Simulation summary

(101)-oriented α-cristobalite SiO2 with a single-silanol surface concentration of 4.9 × 10¹⁴ cm⁻², surface O atom (bonded to Si, and to Hf of the adsorbate; 0.3 Å below the adsorbate-free surface's top heavy atom) beside the adsorbed product of the step O-Hf(NEtMe)3* + MeNH2 → O-Hf(NHMe)(NEtMe)2* + HNEtMe (earlier: Hf(NEtMe)4 binds at O-H and loses NEtMe as HNEtMe), 0.61 nm⁻² coverage | r2SCAN on r2SCAN+rVV10 geometries (remark: the product may have lower forms) | Bader charge of O (ground state) -1.49 e | Bader charge of O (with the core hole, counting its charge) -0.84 e
hydrogenated a-Si containing 10 atomic percent hydrogen (represented by H12Si108), reaction Si-Si + NH3 → Si-NH2 + H-Si of one molecule with one Si-Si bond, at one 2.48 Å bond picked for a low transition state, with the attacked Si bonded to 1 H and 3 Si, and the leaving Si to 4 Si at angles of 101°, 118° and 126° to the bond | PBE0-D3(BJ) on r2SCAN+rVV10 geometries (remark: a learned potential made the glass) | calculated gap of the cell at Γ (before the molecule comes) 2.23 eV | calculated gap of the cell at Γ (with the molecule beside it, before it reacts) 2.08 eV | calculated gap of the cell at Γ (in the product) 2.20 eV
amorphous indium gallium zinc oxide with an atomic ratio of In:Ga:Zn = 1:3:6, Ga atom (bonded to 4 O; 2.44 Å from the defect) at interstitial H (charge -1; as a hydroxyl; nearest metals Ga at 2.4 Å, Zn at 2.5 Å, Zn at 2.6 Å, Zn at 2.7 Å and Ga at 2.9 Å) | r2SCAN meta-GGA (remark: such values missed their lab check; a learned potential made the glass; metals trap two of the electrons, and in HSE06 such forms are almost never as stable as charge +1; includes a lasting rearrangement of the glass) | quadrupole coupling C_Q of ⁷¹Ga 30.3 MHz | field-gradient asymmetry η 0.32
HZO (Pc, no. 7), Pt-for-Hf substitution, total magnetic moment 0 μB for q = -2 and 1 μB for q = -3, metastable configuration at q = -2 | HISS + one-dimensional multiphonon theory with HSE06 coupling (remark: it has rearranged away from the named sites; one charge is never the lowest (negative U); other routes probably dominate; such values missed their lab check badly, and real capture can be far faster) | direct multiphonon capture cross-section at 300 K (electron capture at charge -2) 1.3e-19 cm²
GaP (F-43m), inclusion of four hexagonally stacked layers on (111), both faces together | LDA on r2SCAN geometries (remark: not checked against measurements) | fault energy 88.2 mJ/m²
OH-terminated amorphous TiO2 (4.1 OH nm⁻²), reaction O-H* + Ti(NMe2)4 → O-Ti(NMe2)3* + HNMe2 (Ti(NMe2)4 = tetrakis(dimethylamido)titanium) at a full inhibitor layer of butanethiol (bound by BuSH + OH* → C4H9S* + H2O; 2.7 per nm²), less one molecule per cell,, surface cell area 1.46 nm², p = 10 Pa | transition-state theory on r2SCAN+rVV10 (remark: not checked against measurements; one patch of a glass that a learned potential made; with estimated vibrations) | Arrhenius activation energy of the reaction from the adsorbed state (250 °C) 0.50 eV | log10 of the prefactor of the reaction from the adsorbed state in s⁻¹ (250 °C) 13.1 | log10 of the rate constant of the reaction from the adsorbed state in s⁻¹ (250 °C) 8.2 | log10 of the reverse rate constant in s⁻¹ (250 °C) 6.7 | log10 of the reaction probability per collision (250 °C) 0.0
the aqueous oxidation of the Ge-H bond of GeH(GeH3)F-H (a cluster model of germanium) by H2O2, 3 further explicit waters, etchant at 1 mol/L, an alternative to the lowest path found, one-step oxidation | r2SCAN-D4/SMD//B3LYP-D4 (remark: this method missed its lab check; ωB97M-V's barriers for Ge and SiGe are far above those from measured etch rates) | Gibbs energy barrier at 25 °C (largest rise from the reactants or any minimum reached first) 92.7 kJ/mol
nickel monoaluminide (Pm-3m, no. 221), free-standing (100) nanofilm (thickness 3 nm), 21 atomic layers, symmetric Al termination | RPBE on rescaled r2SCAN geometries (remark: not checked against measurements) | excess energy over the bulk crystal (0 K, surplus atoms referred to Al metal) 0.065 eV/atom | excess energy per nominal surface area (0 K, surplus atoms referred to Al metal) 1.28 J/m²